Simulation summary

Within r2SCAN+rVV10, the (031) surface of K2MgHg2S4 (Ibam) is found to have a surface energy of 0.4 J/m^2.